| Crystal | Space group | Case | Method | Average DOS within approximately ±0.4 eV of the Fermi level [states/eV per atom] |
|---|---|---|---|---|
| TaW | P-1 | point defect Va_{W}⁰ (site 4 of 4), 32 atoms/cell | hybrid DFT (HSE06) | 0.674 |